Simulation summary

non-crystalline InGaZnO4 formed by cooling at 3 kelvin per picosecond, O atom (bonded to 2 In and 1 Zn; 3.73 Å from the defect) at interstitial H (charge -1; as a hydroxyl; nearest metals Zn at 2.3 Å, Zn at 2.6 Å, Zn at 2.6 Å, In at 2.7 Å and Zn at 2.9 Å) by DFT-r2SCAN (remark: not checked against measurements; a learned potential made the glass; metals trap two of the electrons, and in HSE06 such forms are almost never as stable as charge +1; includes a lasting rearrangement of the glass; without the cell's charged background, about 0.2 eV higher per unit of positive charge; with the core hole its sign may differ) => initial-state O 1s binding-energy shift (relative to its element's mean in the defect-free film) -0.45 eV, initial-state O 1s binding-energy shift (relative to the same atom without the defect) 0.35 eV